DFT results

monoclinic CN5H4Cl [Cc, No. 9], Te_Cl, 1-in-4 replacement by DSH (remark: doubtful) -> calculated largest gap near EF 3.253 eV
cubic Ba2TiSnO6 [Fm-3m, No. 225], V_Ti^0, supercell size: 40 atoms by HSE06 -> calculated largest gap near EF 3.902 eV, calculated gap between the highest occupied and lowest unoccupied levels 0.000 eV, total spin moment per cell 4 μ_B, largest local spin magnetic moment μ_spin 0.406 μ_B
orthorhombic Ca4PdN2 [Cmcm, No. 63], As_N, 12.5% As doping by HSE12 -> calculated largest gap near EF 0.600 eV, calculated gap between the highest occupied and lowest unoccupied levels 0.600 eV
TlGe3SbTe5 [Cm] by LC-ωPBE -> calculated largest gap near EF 4.138 eV, calculated gap between the highest occupied and lowest unoccupied levels 4.138 eV
In2Ga3Al2P7 [R3m], Tl substituting for In (site 1 of 2), 16.7% Tl by r²SCAN -> calculated largest gap near EF 1.411 eV, calculated gap between the highest occupied and lowest unoccupied levels 1.411 eV
triclinic Mg12CSe11 [P1, No. 1], two solute atoms near each other by GGA-PBEsol -> calculated largest gap near EF 1.427 eV, calculated gap between the highest occupied and lowest unoccupied levels 0.403 eV
orthorhombic ordered Hf0.5Ti0.5O2 [Pnc2, No. 30], Pd_Ti, 1-in-4 replacement by GGA-PBEsol -> calculated largest gap near EF 1.451 eV, calculated gap between the highest occupied and lowest unoccupied levels 1.451 eV [measured: Hf0.5Ti0.5O2 (orthorhombic, Pbcn): optical gap 3.42 eV (film, annealed, indirect allowed transition, XPS Hf:Ti 0.38:0.62, optical absorption)]
monoclinic ordered FeTe1.5Se0.5 [Pm, No. 6], Mn_Fe (next to 2 Se and 4 Te), 1-in-8 replacement by HSE06 -> calculated largest gap near EF 0.608 eV, calculated gap between the highest occupied and lowest unoccupied levels 0.608 eV, total spin moment per cell 1.002 μ_B, largest local spin magnetic moment μ_spin 2.007 μ_B